DFT results

r2SCAN meta-GGA run on 4H-SiC (space group P63mc), Ga on Si's site next to P on C's site, 4H polytype, charge 0, on the C site with 4 Si at 1.89 Å and the Si site with 4 C at 1.89 to 1.90 Å, atom: C with 3 Si at 1.84 to 1.85 Å and 1 Ga at 1.97 Å, 2.0 Å from the defect finished: Bader charge of C (ground state) = -2.53 e, change in the Bader charge of C (from the perfect crystal) = 0.24 e
harmonic transition-state theory on optB88-vdW//rev-vdW-DF2 run on Ta(CH3)3Cl2* → Ta(CH3)2Cl2* + CH3* on Al-terminated Al3Ta(110) with 17.2 preadsorbed Al atoms/nm², 1.4 nm² cell (remark: the same calculation in rev-vdW-DF2 missed its lab check on clean surfaces' barriers; may be too fast, as any rise to the separated fragments isn't counted; DFT didn't follow the whole path) finished: log10 of the forward rate constant in s⁻¹ (200 °C) = 5.1, log10 of the forward rate constant in s⁻¹ (300 °C) = 6.3, log10 of the forward rate constant in s⁻¹ (400 °C) = 7.2, log10 of the reaction probability per collision from the gas (300 °C) = -5.9
r2SCAN meta-GGA run on tantalum mononitride (space group Fm-3m, No. 225), substrate-free layer, 1.91 nm thick, parallel to the (111) plane, 15 atomic layers, both faces Ta-terminated, 300 K, current along [10-1], by projection on atomic spheres finished: share of the ballistic conductance (layer 7 from the top, Ta) = 11.2 %, share of the ballistic conductance (layer 8 from the top, N) = 1.9 %
r2SCAN+rVV10 run on Cl2 adsorption on the pristine TiN(111) slab with Ti termination, coverage 1.08 per nm², reacted: split into 2 × Cl (on Ti), 1 Cl-Cl bond opened (remark: this method missed its lab check; the slab's magnetism is unchecked; the slab's magnetism is probably much exaggerated) finished: reactive adsorption energy from the gas (negative if exothermic) = -8.14 eV